rev-vdW-DF2 with HSE06 band edges predicts that a Fe_i center in ordered AlSb0.5As0.5 in P-4m2, No. 115 (ordered compound, μ_i set to the pure elements) (remark: a lower state may be missing; not checked against measurements) has a defect formation energy E^f for a mid-gap Fermi level of 1.91 eV and a defect charge state q (E_F at midgap) of 1 e.
PBEsol on r2SCAN+rVV10 geometries gives perovskite KTaO3 with 2 Na for K in 8 formula units (one quasi-random cell, stress-free, space group P4/mmm, pseudocubic axes a ≤ b ≤ c) (remark: not checked against measurements; its symmetry isn't settled) an average tantalum Born charge along a of 8.72 e, an average Born dynamical charge of Ta along b of 8.72 e, a mean Z*_cc(Ta) of 8.72 e, an average oxygen Born charge along a of -3.29 e, an average Born dynamical charge of O along b of -3.29 e and a mean Z*_cc(O) of -3.29 e.
DD-PBE0 on HSE06 geometries predicts that the P_Si–Mg_Si complex in 4H-silicon carbide (4H polytype, charge +1, spin 1, on the quasi-cubic site of Si and the quasi-cubic site of Si, about C1 symmetry, nucleus: C with 3 Si at 1.85 to 1.87 Å and 1 Mg at 2.14 Å, 3.5 Å from the atom with the most spin) has an A_iso(¹³C) of 15.7 MHz, a dipolar ¹³C hyperfine coupling constant T (A∥ = a_iso + 2T) of 20.8 MHz and an atomic spin population (Voronoi partitioning) of 0.441 electrons.
HISS gives near-interfacial V_O defect with one N atom added, a-Al2O3 on a-InGaZnO4 (d_int = 1.5 Å (in a-InGaZnO4, from interface #1)) (remark: one site in one model; shallow levels aren't counted; the passivant doesn't stay bonded at the defect; the defect moves or rebonds away from this site; a nearby site is lower; a lower state of another sort isn't counted; includes a wider rearrangement of the stack; a more oxidized form may be more stable; its depth differs with its charge) a most stable defect charge state with the Fermi energy at the amorphous InGaZnO4 valence-band edge of 5 e.
rev-vdW-DF2 gives the step Rh(acac)3* → Rh(acac)2* + acac* on the (211) face of rhodium precovered by 0.6 CH3 adsorbates per nm² (1.78 nm² cell, acac: acetylacetonate) (remark: DFT didn't follow the whole path) a rhodium-oxygen distance in the activated complex (bond being broken) of 2.25 Å, a rigid-slab imaginary frequency at the first-order saddle point, given as a positive number of 99 cm^-1, a Bader charge on the adsorbate in the transition state (net) of -0.92 e and an E_ZPE(TS) − E_ZPE(IS) of -0.12 eV.
HSE06 ΔSCF on r2SCAN+rVV10 geometries gives a surface Hf atom (bonded to 6 O, and to F of the adsorbate; 1.1 Å below the adsorbate-free surface's top heavy atom) beside reacted ClF3 (split into ClF2 (on Hf and O) and F (on Hf)) on hydroxylated (001) face of monoclinic-phase HfO2 bearing 7.6 bridging OH groups per square nanometer (at a coverage of 0.95/nm²) (remark: its lab check passed, but had no case like this; its calibration, in a metal, may not carry over; other products may be lower; less sure for a transition metal in a compound) a Hf 4f7/2 BE (vs. E_vac of the adsorbate-free surface, one-point calibration to experiment) of 22.10 eV.
r2SCAN meta-GGA gives an O atom (bonded to 3 Ga; 2.38 Å from the defect) at an O vacancy holding one H (charge -1; as H on metal; the missing O was bonded to 3 Ga; nearest metals Ga at 1.5 Å, Ga at 1.7 Å, Ga at 2.0 Å, Ga at 3.1 Å and Ga at 3.3 Å) in amorphous Ga2O3 (remark: not checked against measurements; a learned potential made the glass; metals trap two of the electrons; without the cell's charged background, about 0.2 eV higher per unit of positive charge; with the core hole its sign may differ) an initial-state chemical shift of the O 1s binding energy from its mean in the defect-free film of -0.28 eV and an initial-state chemical shift of the O 1s XPS binding energy from the same atom's defect-free value of -0.30 eV.
r2SCAN+rVV10 gives the reaction Zr(NMe2)4 → Zr(NMe2)3* + NMe2* (dissociative adsorption) on clean monoclinic ZrO2(-111) (slab area 1.33 nm² per cell) (remark: other bonds change too; the saddle covers only a later part of the step) a μ_z(TS) − μ_z(initial surface) per cell with z pointing out of the surface of 0.38 e Å.